Calculated properties

Formula & Case & Functional & Remark & Mean NN distance d_NN of V [Å] & Smallest interatomic separation between V and its nearest neighbors (NN) [Å] & Longest V nearest-neighbor bond length [Å] & V displacement from the substitutional site [Å] & Mean undoped-host bond length at the substitution site [Å] \\
\hline
V-doped InGaZnO4 (R3m, 11.1% of In sites substituted, 1.4×10²¹ cm⁻³) & layered crystal, Ga and Zn never sharing a layer, neutral dopant supercell, cell not relaxed after doping (undoped r2SCAN lattice), m site & r²SCAN & not checked against measurements; the cell's shape limits the site symmetry; another form is close in energy, and other methods may prefer it; the relaxation didn't fully converge & 2.078 & 2.067 & 2.093 & 0.02 & 2.188 \\